| Compound | Symmetry | System | Theory | Work function [eV] |
|---|---|---|---|---|
| (101) Ir$_4$Cu surface | I4/m, tetragonal | 9.6 Å slab | r²SCAN+SOC | 4.89 |
| CrRh$_8$ | - | film, in (100) orientation,, roughly 8 Å in thickness, a {110} face of the cubic parent, outermost rhodium substituted with iridium | DFT (LDA) | 4.85 |